NbTiSiGe3 (space group C2) by DFT-r2SCAN → mean distance between the niobium site and the 14 closest atoms 2.929 Å